Computed values

NaCl-type scandium monoselenide was studied in r²SCAN, where its phonon-limited resistivity at 300 K along the most conductive direction (r2SCAN, with any spin-orbit correction) equals 55.80 μΩ·cm.
Within r²SCAN, Pd7ZnP2 (space group I4/mmm, tetragonal) is found to have a phonon-limited resistivity at 300 K along the most conductive direction (r2SCAN, with any spin-orbit correction) of 14.76 μΩ·cm.
SrPd2Si2 (space group I4/mmm, tetragonal) was studied in r²SCAN, where its phonon-limited resistivity at 300 K along the most conductive direction (r2SCAN, with any spin-orbit correction) equals 18.74 μΩ·cm.
TiV2C3 (space group P-3m1) (spin-orbit: if heavy) was studied in r²SCAN, where its phonon-limited resistivity at 300 K along the most conductive direction (r2SCAN, with any spin-orbit correction) equals 47.61 μΩ·cm, its maximum-to-minimum directional resistivity ratio from r2SCAN with any spin-orbit coupling correction equals 1.10, its phonon-limited resistivity at 77 K from the Ziman formula (r2SCAN, including any spin-orbit correction) equals 4.23 μΩ·cm, its phonon-limited TCR at 300 K (r2SCAN, including any SOC correction) equals 0.430 % per K, its Drude relaxation time at 300 K (r2SCAN, with any spin-orbit correction) equals 5.5 fs and its unscreened plasma frequency (r2SCAN, spin-orbit corrected where applicable) equals 4.25 eV.
Within r²SCAN, V6Mo5Al (space group Immm, orthorhombic) is found to have a phonon-limited resistivity at 300 K along the most conductive direction (r2SCAN, with any spin-orbit correction) of 22.70 μΩ·cm.
Within r²SCAN, Sr2Zn3 (space group Cmcm, orthorhombic) is found to have a phonon-limited resistivity at 300 K along the most conductive direction (r2SCAN, with any spin-orbit correction) of 27.67 μΩ·cm.
Within r²SCAN, ZrRh2Cu (space group P4/mmm, tetragonal) is found to have a phonon-limited resistivity at 300 K along the most conductive direction (r2SCAN, with any spin-orbit correction) of 17.16 μΩ·cm.
B27-titanium monoboride was studied in r²SCAN, where its phonon-limited resistivity at 300 K along the most conductive direction (r2SCAN, with any spin-orbit correction) equals 9.64 μΩ·cm and its density × phonon-limited electrical resistivity at 300 K equals 72.3 μΩ cm g/cm³.
TiSi2-type titanium digermanide was studied in r²SCAN, where its phonon-limited resistivity at 300 K along the most conductive direction (r2SCAN, with any spin-orbit correction) equals 12.95 μΩ·cm.
antiperovskite La3AlN was studied in r²SCAN, where its phonon-limited resistivity at 300 K along the most conductive direction (r2SCAN, with any spin-orbit correction) equals 39.58 μΩ·cm.
Within r²SCAN, Sr2Ag (space group C2/m, monoclinic) is found to have a phonon-limited resistivity at 300 K along the most conductive direction (r2SCAN, with any spin-orbit correction) of 18.70 μΩ·cm.
Within r²SCAN, Ti6ON2 (space group P-31m, trigonal) (spin-orbit: if heavy) is found to have a phonon-limited resistivity at 300 K along the most conductive direction (r2SCAN, with any spin-orbit correction) of 97.11 μΩ·cm, a maximum-to-minimum directional resistivity ratio from r2SCAN with any spin-orbit coupling correction of 1.00, a phonon-limited electrical resistivity at 77 K from the Ziman formula of 7.72 μΩ·cm, a phonon-limited TCR at 300 K (r2SCAN, including any SOC correction) of 0.424 % per K, a Drude relaxation time at 300 K (r2SCAN, with any spin-orbit correction) of 6.9 fs and an unscreened plasma frequency (r2SCAN, spin-orbit corrected where applicable) of 2.71 eV.